First-principles data

compound, case, method, remark, C_Q (e²qQ/h) of ¹⁷O [MHz]
amorphous InGaZnO4 of low density (5.24 g/cm³), "O atom (bonded to 1 In, 1 Ga and 1 Zn; 3.53 Å from the defect) at interstitial H (charge -1; as H on metal; nearest metals Zn at 1.6 Å, Zn at 1.7 Å, In at 3.3 Å, Zn at 3.4 Å and Zn at 3.4 Å)", LAK on r2SCAN geometries, such values missed their lab check; a learned potential made the glass; usually not the lowest form at this charge, 4.89